First-principles data

C14H20N2O3 (space group C2) by r2SCAN+rVV10 -> formation energy -0.24 eV/atom
Pt7 Si2 Zn1 (space group I4/mmm) by r2SCAN -> formation energy -0.62 eV/atom